First-principles data

Ag5Ga3 [C2/m] was studied in r2SCAN meta-GGA, where its mean distance from the Ga site to its 12 nearest neighbours equals 2.864 Å.

Within DFT (PBEsol), Ga₇Ti₃ [No. 12] is found to have a mean distance from the Ga site to its 12 nearest neighbours of 2.784 Å.